Computed values

When Au3AsS4 [I-42m] is calculated with GGA-PBEsol, the D(E) averaged from about 0.2 eV below to about 0.2 eV above EF is 0.371 states/eV per atom.

When PbPd₆Bi [P4/mmm] is calculated with HSE (remark: doubtful), the D(E) averaged from about 0.2 eV below to about 0.2 eV above EF is 0.312 states/eV per atom.

When K₂TiN₂ [P3̄m1] (+1.2% biaxial strain in the (0001) plane) is calculated with HSE, the D(E) averaged from about 0.2 eV below to about 0.2 eV above EF is 0.359 states/eV per atom, the strain energy is 3.121 meV per atom and the half-trace of the in-plane stress tensor (compression negative) is 2.251 GPa.

When ZrMnGaC [P6̄m2] (on the lattice of TiMnGaC) is calculated with TM, the D(E) averaged from about 0.2 eV below to about 0.2 eV above EF is 0.577 states/eV per atom, the electron spin polarization in an energy window around EF is -16.26 % and the maximum local spin moment is 1.271 Bohr magnetons.

When Ta4IrCu3 [Pmmm] is calculated with r2SCAN+rVV10, the D(E) averaged from about 0.2 eV below to about 0.2 eV above EF is 0.736 states/eV per atom.

We ran r²SCAN on Zr₂S₃ [C2/m] and found that its D(E) averaged from about 0.2 eV below to about 0.2 eV above EF is 0.470 states/eV per atom.

We ran GGA-PBEsol on SrPt₄Sn [F4̄3m] and found that its D(E) averaged from about 0.2 eV below to about 0.2 eV above EF is 0.581 states/eV per atom, its G_Hill is 24.65 GPa, its Young's modulus (Voigt–Reuss–Hill average) is 70.29 GPa, its elastic stiffness c11 is 214.8 GPa, its elastic stiffness c12 is 129.1 GPa and its elastic stiffness c44 is 16.73 GPa.

We ran r²SCAN on Cu₃Se₂ [R32] (at 16 GPa) and found that its D(E) averaged from about 0.2 eV below to about 0.2 eV above EF is 0.746 states/eV per atom.

We ran DFT-LDA on TaCoNiGa [F4̄3m] (on the lattice of TaCoNiAl) and found that its D(E) averaged from about 0.2 eV below to about 0.2 eV above EF is 0.956 states/eV per atom, its average vF is 2.182 10⁵ m/s and its maximum local spin moment is 0.000 Bohr magnetons.

We ran SCAN on NbCu7 [Fm-3m] and found that its D(E) averaged from about 0.2 eV below to about 0.2 eV above EF is 0.442 states/eV per atom, its electron spin polarization in an energy window around EF is 36.35 % and its maximum local spin moment is 1.050 Bohr magnetons.

When CaSc₂Pt₃ [P4/mmm] (+3% uniaxial strain along [001]) is calculated with SCAN, the D(E) averaged from about 0.2 eV below to about 0.2 eV above EF is 0.512 states/eV per atom.

We ran DFT-LDA on PtNO₂F₆ [Cmmm] (at 6 GPa) and found that its D(E) averaged from about 0.2 eV below to about 0.2 eV above EF is 0.787 states/eV per atom and its maximum local spin moment is 0.000 Bohr magnetons.

We ran GGA-PBEsol on IrNi₈ [I4/mmm] and found that its D(E) averaged from about 0.2 eV below to about 0.2 eV above EF is 1.510 states/eV per atom, its electron spin polarization in an energy window around EF is -57.55 %, its G_Hill is 110.2 GPa, its Young's modulus (Voigt–Reuss–Hill average) is 286.9 GPa, its elastic stiffness c11 is 419.9 GPa and its elastic stiffness c12 is 111.9 GPa.

We ran WC on LuPt5 [P6/mmm] and found that its D(E) averaged from about 0.2 eV below to about 0.2 eV above EF is 0.727 states/eV per atom.

We ran r²SCAN on ZrNiGe4 [P4/mmm] and found that its D(E) averaged from about 0.2 eV below to about 0.2 eV above EF is 0.415 states/eV per atom.

When CaMgCu₂P₂ [P3̄m1] is calculated with optPBE-vdW, the D(E) averaged from about 0.2 eV below to about 0.2 eV above EF is 0.065 states/eV per atom.

We ran DFT-LDA on TiFe₂In [P4/mmm] and found that its D(E) averaged from about 0.2 eV below to about 0.2 eV above EF is 1.004 states/eV per atom, its average vF is 1.693 10⁵ m/s, its electron spin polarization in an energy window around EF is -73.43 %, its maximum local spin moment is 0.636 Bohr magnetons, its magnetocrystalline anisotropy energy (MAE, easy axis positive) is -0.012 meV per atom and its E_MCA/V (easy axis positive) is -0.142 MJ/m³.

We ran r2SCAN+rVV10 on Pd₂Ir₃Ni₂ [R3m] and found that its D(E) averaged from about 0.2 eV below to about 0.2 eV above EF is 1.206 states/eV per atom.

We ran vdW-DF-C09 on PtTaSe₄ [C2/m] and found that its D(E) averaged from about 0.2 eV below to about 0.2 eV above EF is 0.528 states/eV per atom.

We ran HSE on TiCoGe [P6₃/mmc] and found that its D(E) averaged from about 0.2 eV below to about 0.2 eV above EF is 0.523 states/eV per atom.

We ran GGA-PBEsol on Sr₂AgTl [P2₁/m] (on the lattice of Sr2AgAl) and found that its D(E) averaged from about 0.2 eV below to about 0.2 eV above EF is 0.698 states/eV per atom.

We ran HISS on BaPdBi₂ [Cmcm] and found that its D(E) averaged from about 0.2 eV below to about 0.2 eV above EF is 0.302 states/eV per atom.

We ran HISS on IrCu₄Ag [P3m1] (+1% uniaxial strain along [11-20]) (remark: doubtful: the average over energy may be far from the value at the Fermi level itself, and can even change the other way) and found that its D(E) averaged from about 0.2 eV below to about 0.2 eV above EF is 0.359 states/eV per atom.

We ran r²SCAN on MoTlF6 [R-3] (remark: doubtful: it relaxed to a cell whose proportions differ from the given one's by over 8%) and found that its D(E) averaged from about 0.2 eV below to about 0.2 eV above EF is 0.670 states/eV per atom, its electron spin polarization in an energy window around EF is 100 % and its maximum local spin moment is 0.640 Bohr magnetons.

When ordered BaIn₂.₅Al₁.₅ [P4̄m2] is calculated with LAK (remark: doubtful), the D(E) averaged from about 0.2 eV below to about 0.2 eV above EF is 0.245 states/eV per atom.

When D03 triiron aluminide is calculated with r²SCAN, the D(E) averaged from about 0.2 eV below to about 0.2 eV above EF is 0.945 states/eV per atom, the average vF is 3.041 10⁵ m/s, the electron spin polarization in an energy window around EF is -64.77 % and the maximum local spin moment is 2.666 Bohr magnetons. Experimentally, it has an ordered moment of 2.14 μB (ordered bcc, for Fe, Fe site with eight Fe neighbours).

We ran TM on MgAu₂Al [Fm3̄m] and found that its D(E) averaged from about 0.2 eV below to about 0.2 eV above EF is 0.255 states/eV per atom and its average vF is 13.19 10⁵ m/s.

We ran r²SCAN on plutonium diselenide (PuSe₂) [P4/nmm] and found that its D(E) averaged from about 0.2 eV below to about 0.2 eV above EF is 0.650 states/eV per atom, its electron spin polarization in an energy window around EF is 77.23 % and its maximum local spin moment is 5.018 Bohr magnetons.

When CaYFe₂O₅ [P4/mmm] is calculated with r²SCAN, the D(E) averaged from about 0.2 eV below to about 0.2 eV above EF is 0.245 states/eV per atom, the electron spin polarization in an energy window around EF is -62.82 % and the maximum local spin moment is 3.618 Bohr magnetons.

When DyCu2Pb2 [I4/mmm] is calculated with r²SCAN (remark: doubtful: the cells may be in different spin or electronic states, so their differences needn't come from the stated change), the D(E) averaged from about 0.2 eV below to about 0.2 eV above EF is 1.233 states/eV per atom and the electron spin polarization in an energy window around EF is -77.97 %.

When In₂Au₂Sn₃ [I4/mmm] is calculated with r²SCAN, the D(E) averaged from about 0.2 eV below to about 0.2 eV above EF is 0.394 states/eV per atom.

When ZrV₅C₄ [P3m1] (on the lattice of ZrTi5C4) is calculated with r²SCAN (remark: doubtful: a control may not isolate what it is meant to, or may not be quite as described), the D(E) averaged from about 0.2 eV below to about 0.2 eV above EF is 0.662 states/eV per atom.